First-principles data

- MoTiHf2N2 (010) surface (space group Amm2, No. 38), 3.7 Å slab: DFT-HSE06 computed band gap 0.0 eV
- FeMnNi2 (space group C2, No. 5): DFT-HSE06 (remark: doubtful: it includes the strain energy of another functional's geometry) energy of mixing from NiFe and NiMn in the P2/m structure -0.926 meV/atom
- ordered Mg1.5Zn0.5GaPN4 (space group P1, No. 1): DFT-PBEsol longitudinal speed of sound in a polycrystal 8.190 km/s, transverse speed of sound in a polycrystal 4.529 km/s, elastic Debye temperature 677.7 K
- MoTaS2Te2 (space group Pm, No. 6), ultrathin sheet, layer number N = 1: r2SCAN+rVV10 formation energy -0.6 eV/atom